First-principles data

## Y-Hf-Pt compound YHfPt<sub>6</sub> [P4/mmm]
Ziman's formula (on r2SCAN's electron-phonon coupling, with PBEsol's spin-orbit correction) results
rise of the phonon-limited resistivity with temperature at 300 K in r2SCAN, with any correction for spin-orbit coupling: 0.348 % per K

## W [Im-3m]
r2SCAN results
density: 19.19 g/cm³
energy above competing phases: -1 meV/atom
cohesive energy: 7.97 eV/atom
states at Fermi level: 0.38 per eV per atom
measured: density = 19.3 g/cm³ (bulk), cohesive energy = 851 kJ/mol (sublimation enthalpy)

## magnesium ruthenium oxide Mg<sub>3</sub>Ru<sub>2</sub>O<sub>9</sub> [P-1]
r2SCAN results
formation energy: -1.7 eV per atom

## rock-salt YN
the Wannier-Mott model (on r2SCAN's masses and permittivity) results
binding energy of the exciton by the Wannier-Mott model: 0.020 eV
radius of the exciton by the Wannier-Mott model: 38.5 Å

## terbium magnesium sulfide Tb<sub>2</sub>MgS<sub>4</sub> [Fd-3m]
r2SCAN results
electron-phonon coupling λ with 0.05 holes per atom in r2SCAN: 0.184
logarithmic mean energy of the phonons that couple with 0.05 holes per atom in r2SCAN: 15.6 meV
superconducting temperature by anisotropic theory with 0.05 holes per atom in r2SCAN: 0.0 K
superconducting temperature with 0.05 holes per atom in r2SCAN: 0.0 K

## manganese iron sulfide Mn<sub>3</sub>FeS<sub>6</sub> [P1]
r2SCAN results
formation energy: -0.7 eV per atom

## Ba<sub>2</sub>YCu<sub>2</sub>CoO<sub>7</sub> [Ima2]
r2SCAN results
net magnetic moment: 0.0 μB per atom

## copper beryllium tin selenide Cu<sub>2</sub>BeSnSe<sub>4</sub> [I-4]
MPB, on r2SCAN with the gap of HSE06 results
least pitch of two waveguides at 1550 nm: 1148 nm

## lithium niobite (LiNbO<sub>2</sub>), gap: HSE06, wavelength: 800, thickness: 500
r2SCAN with independent particles and HSE06's gap, where absorption reaches 1 per μm results
photon energy at which absorption reaches 1 per μm: 2.44 eV

## lanthanum ruthenium germanide LaRuGe<sub>2</sub> [P2<sub>1</sub>/m]
r2SCAN results
formation energy: -0.7 eV per atom

## Sc<sub>2</sub>SiO<sub>5</sub> [C2/c], temperature: 300
Boltzmann equation in r2SCAN results
mean lattice thermal conductivity at 300 K by the Boltzmann equation in r2SCAN: 11.64 W/(m K)
lattice thermal conductivity in r2SCAN at 300 K in the worst direction: 10.84 W/(m K)
ratio of the best direction's lattice thermal conductivity to the worst's at 300 K by the Boltzmann equation in r2SCAN: 1.18
mean width of the phonons, as a share of their frequency, at 300 K by the Boltzmann equation in r2SCAN: 1.05 %
share of the lattice thermal conductivity that is tunnelling between modes at 300 K by the Boltzmann equation in r2SCAN: 6.10 %
measured: Sc2SiO5 (monoclinic C2/c): thermal conductivity = 7.5 W/(m K) (single crystal, 303 K, undoped)

## ullmannite-type IrSbS
PBEsol, with HSE06's band energies results
acoustic phonons' share of the holes' resistance, to the nearest 5%: 5 %
momentum relaxation time of holes: 55 fs
hole mobility from full matrix elements, along the best axis: 210 cm²/(V s)
size of the Seebeck coefficient with 10¹⁸ holes per cm³, by that model: 490 μV/K
holes' density-of-states mass on HSE06's bands: 1.49 mₑ
weighted hole mobility, the mobility times the density-of-states mass to the power 3/2: 380 cm²/(V s)

## Zn3BeTe4 [P-43m]
r2SCAN+rVV10 results
static dielectric constant: 10

## BeSiSb<sub>2</sub> [I-42d], temperature: 300
PBEsol results
lattice thermal conductivity along c at 300 K by the Boltzmann equation in PBEsol: 66.76 W/(m K)

## Ti-Nb-Sn compound Ti<sub>2</sub>NbSn [Cmcm], element: Sn
r2SCAN, calibrated results
isomer shift of ¹¹⁹Sn: 1.50 mm/s

## Mn<sub>2</sub>CrSbO<sub>6</sub> [R3]
r2SCAN+U results
density: 5.55 g/cm³
energy above competing phases: -2 meV/atom